Relaxed structures from a DFT study of hexafluoroacetylacetone (enol) adsorbed on amorphous Al2O3 with 7.2 F per nm²

They can include metastable forms and reference structures, such as a clean host or a free molecule. Learned potentials proposed many of the starting structures, and made any amorphous part.

A slab (Al36C5F14H8O55), relaxed in r2SCAN+rVV10 with the first 52 atoms held:
118
Lattice="10.3634 0 0 -0.0736 10.699 0 0 0 32" pbc="T T F"
H 0.559 4.656 5
H 9.607 0.713 5.199
H 5.632 10.403 5.731
O 0.467 5.129 5.829
O 9.748 10.666 5.761
H 9.216 6.821 6.071
O 5.081 10.394 6.52
H 5.85 3.325 6.611
H 1.074 0.032 6.696
O 8.667 6.339 6.703
O 9.895 2.857 6.856
O 7.309 9.059 6.923
O 7.394 1.112 7.008
O 5.21 2.731 7.013
O 2.407 3.369 7.13
Al 9.449 4.684 7.081
Al 1.776 5.05 7.104
O 2.843 6.349 7.106
Al 8.641 10.293 7.097
O 1.708 0.529 7.281
Al 1.059 2.227 7.485
Al 5.694 1.061 7.626
O 7.882 4.029 7.639
O 9.609 8.793 7.656
Al 8.473 2.212 7.85
Al 5.698 9.097 7.78
Al 8.071 7.673 7.858
O 3.776 9.044 8.201
Al 3.864 3.176 8.336
O 0.419 4.942 8.326
O 9.387 0.712 8.424
Al 3.141 7.388 8.432
O 4.031 1.361 8.509
O 6.329 7.542 8.528
Al 2.936 10.63 8.5
O 5.972 10.427 8.972
Al 6.879 4.149 9.114
O 0.801 2.328 9.245
O 5.134 4.168 9.174
Al 10.305 8.272 9.16
O 1.593 7.613 9.329
O 9.011 7.104 9.36
O 7.605 2.534 9.503
O 2.728 4.054 9.619
Al 0.226 0.58 9.739
O 4.096 6.629 9.674
Al 0.954 4.024 9.782
O 1.936 10.629 9.955
O 7.274 5.504 10.122
Al 5.875 6.843 10.183
O 9.971 9.604 10.252
Al 4.009 4.947 10.604
Al 8.877 5.942 10.711
Al 5.891 10.097 10.681
O 10.068 4.605 10.89
Al 8.134 1.842 11.045
Al 1.989 7.237 11.039
O 9.812 1.266 11.229
O 6.342 8.377 11.211
O 7.017 0.559 11.47
O 2.487 5.629 11.531
O 5.219 5.722 11.642
O 0.307 7.434 11.649
Al 2.602 10.428 11.687
O 4.463 10.549 11.664
Al 10.08 9.139 11.902
O 2.771 8.526 11.974
O 8.055 3.239 12.116
O 2.303 1.429 12.331
O 5.224 2.491 12.298
O 8.606 5.904 12.533
O 0.904 10.181 12.588
Al 9.547 4.279 12.721
Al 0.452 1.202 12.753
Al 5.752 0.691 12.941
F 0.424 3.003 12.932
Al 7.06 8.489 12.938
O 8.838 8.513 12.935
Al 3.622 2.329 13.051
Al 6.638 3.167 13.192
Al 2.265 5.223 13.27
Al 9.964 6.951 13.334
Al 5.136 5.938 13.375
O 0.555 5.428 13.471
O 3.237 3.884 13.579
Al 2.758 8.138 13.715
O 6.613 9.993 13.686
O 3.475 6.523 13.858
O 6.452 7.093 13.862
O 6.183 4.65 13.989
F 4.278 1.034 14.06
O 9.526 1.163 14.05
O 6.824 1.682 14.076
F 1.061 7.872 14.143
O 8.737 4.079 14.417
Al 7.67 5.606 14.421
F 3.419 9.314 14.638
Al 7.923 0.407 14.67
F 9.034 6.751 14.845
Al 9.423 2.616 15.163
H 6.129 7.678 15.483
F 8.244 9.873 15.752
F 0.523 2.924 15.865
F 8.297 1.742 16.131
O 5.844 8.375 16.137
O 7.156 5.862 16.198
F 5.964 0.072 17.095
C 7.719 6.353 17.215
C 6.575 8.505 17.183
F 9.991 5.79 17.434
F 8.555 4.181 17.652
C 7.477 7.615 17.741
C 8.78 5.472 17.904
C 6.242 9.801 17.931
H 8.002 7.924 18.631
F 7.269 10.211 18.672
F 5.203 9.558 18.751
F 8.783 5.652 19.229

A slab (Al36C5F14H8O55), relaxed in r2SCAN+rVV10 with the first 52 atoms held:
118
Lattice="10.3634 0 0 -0.0736 10.699 0 0 0 32" pbc="T T F"
H 0.559 4.656 5
H 9.607 0.713 5.199
H 5.632 10.403 5.731
O 0.467 5.129 5.829
O 9.748 10.666 5.761
H 9.216 6.821 6.071
O 5.081 10.394 6.52
H 5.85 3.325 6.611
H 1.074 0.032 6.696
O 8.667 6.339 6.703
O 9.895 2.857 6.856
O 7.309 9.059 6.923
O 7.394 1.112 7.008
O 5.21 2.731 7.013
O 2.407 3.369 7.13
Al 9.449 4.684 7.081
Al 1.776 5.05 7.104
O 2.843 6.349 7.106
Al 8.641 10.293 7.097
O 1.708 0.529 7.281
Al 1.059 2.227 7.485
Al 5.694 1.061 7.626
O 7.882 4.029 7.639
O 9.609 8.793 7.656
Al 8.473 2.212 7.85
Al 5.698 9.097 7.78
Al 8.071 7.673 7.858
O 3.776 9.044 8.201
Al 3.864 3.176 8.336
O 0.419 4.942 8.326
O 9.387 0.712 8.424
Al 3.141 7.388 8.432
O 4.031 1.361 8.509
O 6.329 7.542 8.528
Al 2.936 10.63 8.5
O 5.972 10.427 8.972
Al 6.879 4.149 9.114
O 0.801 2.328 9.245
O 5.134 4.168 9.174
Al 10.305 8.272 9.16
O 1.593 7.613 9.329
O 9.011 7.104 9.36
O 7.605 2.534 9.503
O 2.728 4.054 9.619
Al 0.226 0.58 9.739
O 4.096 6.629 9.674
Al 0.954 4.024 9.782
O 1.936 10.629 9.955
O 7.274 5.504 10.122
Al 5.875 6.843 10.183
O 9.971 9.604 10.252
Al 4.009 4.947 10.604
Al 8.877 5.944 10.711
Al 5.892 10.097 10.682
O 10.067 4.606 10.889
Al 8.135 1.842 11.044
Al 1.988 7.237 11.039
O 9.812 1.266 11.227
O 6.344 8.376 11.211
O 7.018 0.559 11.471
O 2.486 5.63 11.53
O 5.218 5.724 11.643
O 0.306 7.433 11.65
Al 2.603 10.428 11.688
O 4.464 10.547 11.665
Al 10.081 9.138 11.903
O 2.77 8.526 11.973
O 8.055 3.239 12.113
O 2.305 1.429 12.331
O 5.228 2.489 12.3
O 8.606 5.907 12.532
O 0.906 10.181 12.587
Al 9.543 4.282 12.717
Al 0.454 1.201 12.75
Al 5.753 0.692 12.943
F 0.42 3.003 12.925
Al 7.063 8.488 12.935
O 8.841 8.512 12.941
Al 3.625 2.33 13.052
Al 6.642 3.166 13.195
Al 2.264 5.224 13.268
Al 9.959 6.948 13.338
Al 5.133 5.933 13.377
O 0.554 5.427 13.472
O 3.246 3.891 13.57
Al 2.754 8.139 13.714
O 6.619 9.993 13.683
O 3.474 6.525 13.859
O 6.448 7.096 13.871
O 9.523 1.157 14.043
O 6.185 4.65 13.99
F 4.279 1.035 14.061
O 6.824 1.682 14.082
F 1.057 7.871 14.145
O 8.739 4.074 14.412
Al 7.669 5.597 14.448
F 3.404 9.322 14.635
Al 7.925 0.41 14.667
F 9.03 6.743 14.858
Al 9.445 2.617 15.149
H 6.12 7.7 15.386
F 0.577 2.899 15.794
F 8.235 9.891 15.768
F 8.321 1.774 16.139
O 5.822 8.384 16.061
O 7.135 5.825 16.212
F 5.926 0.091 16.999
C 6.53 8.522 17.118
F 9.389 4.785 17.335
C 7.62 6.339 17.259
C 7.403 7.63 17.719
C 6.181 9.825 17.851
C 8.47 5.378 18.108
F 7.681 4.43 18.623
H 7.892 7.949 18.626
F 5.122 9.588 18.645
F 7.189 10.239 18.614
F 9.101 5.996 19.109

A slab (Al36C5F14H8O55), relaxed in r2SCAN+rVV10 with the first 52 atoms held:
118
Lattice="10.3634 0 0 -0.0736 10.699 0 0 0 32" pbc="T T F"
H 0.559 4.656 5
H 9.607 0.713 5.199
H 5.632 10.403 5.731
O 0.467 5.129 5.829
O 9.748 10.666 5.761
H 9.216 6.821 6.071
O 5.081 10.394 6.52
H 5.85 3.325 6.611
H 1.074 0.032 6.696
O 8.667 6.339 6.703
O 9.895 2.857 6.856
O 7.309 9.059 6.923
O 7.394 1.112 7.008
O 5.21 2.731 7.013
O 2.407 3.369 7.13
Al 9.449 4.684 7.081
Al 1.776 5.05 7.104
O 2.843 6.349 7.106
Al 8.641 10.293 7.097
O 1.708 0.529 7.281
Al 1.059 2.227 7.485
Al 5.694 1.061 7.626
O 7.882 4.029 7.639
O 9.609 8.793 7.656
Al 8.473 2.212 7.85
Al 5.698 9.097 7.78
Al 8.071 7.673 7.858
O 3.776 9.044 8.201
Al 3.864 3.176 8.336
O 0.419 4.942 8.326
O 9.387 0.712 8.424
Al 3.141 7.388 8.432
O 4.031 1.361 8.509
O 6.329 7.542 8.528
Al 2.936 10.63 8.5
O 5.972 10.427 8.972
Al 6.879 4.149 9.114
O 0.801 2.328 9.245
O 5.134 4.168 9.174
Al 10.305 8.272 9.16
O 1.593 7.613 9.329
O 9.011 7.104 9.36
O 7.605 2.534 9.503
O 2.728 4.054 9.619
Al 0.226 0.58 9.739
O 4.096 6.629 9.674
Al 0.954 4.024 9.782
O 1.936 10.629 9.955
O 7.274 5.504 10.122
Al 5.875 6.843 10.183
O 9.971 9.604 10.252
Al 4.009 4.947 10.604
Al 8.876 5.946 10.697
Al 5.889 10.092 10.686
O 10.067 4.623 10.877
Al 8.132 1.832 11.039
Al 1.991 7.241 11.042
O 9.808 1.258 11.227
O 6.342 8.376 11.215
O 7.014 0.557 11.473
O 2.479 5.625 11.525
O 5.214 5.712 11.643
O 0.314 7.436 11.664
Al 2.6 10.431 11.693
O 4.46 10.546 11.669
Al 10.075 9.145 11.906
O 2.764 8.53 11.986
O 8.045 3.245 12.086
O 2.313 1.421 12.341
O 5.222 2.487 12.309
O 8.622 5.897 12.523
O 0.893 10.19 12.599
Al 9.564 4.252 12.683
Al 0.451 1.222 12.763
F 0.478 3.033 12.805
O 8.842 8.494 12.941
Al 5.754 0.686 12.956
Al 7.056 8.494 12.969
Al 3.624 2.326 13.065
Al 6.647 3.151 13.19
Al 2.269 5.219 13.258
Al 5.133 5.944 13.378
Al 9.979 6.962 13.352
O 0.561 5.432 13.5
O 3.225 3.877 13.605
Al 2.761 8.139 13.727
O 6.607 9.998 13.694
O 3.471 6.521 13.841
O 6.492 7.045 13.803
O 9.53 1.26 14.046
O 6.186 4.64 13.987
F 4.28 1.035 14.078
O 6.835 1.68 14.086
Al 7.683 5.634 14.195
F 1.06 7.871 14.179
O 8.738 4.084 14.348
Al 7.975 0.415 14.658
F 3.415 9.308 14.664
F 8.984 6.702 14.864
Al 9.406 2.7 15.259
F 0.742 2.778 15.528
F 8.389 9.827 15.615
F 8.328 1.67 16.144
F 7.184 5.531 16.298
H 1.292 3.85 16.367
F 3.207 6.969 16.703
O 1.915 4.529 16.801
O 9.348 3.966 16.883
C 9.355 5.15 17.234
C 1.412 5.588 17.334
C 7.958 5.785 17.436
C 0.105 5.964 17.522
F 7.962 7.09 17.611
C 2.53 6.536 17.777
H 10.29 6.956 17.908
F 7.315 5.2 18.434
F 2.063 7.599 18.43
F 3.387 5.893 18.575
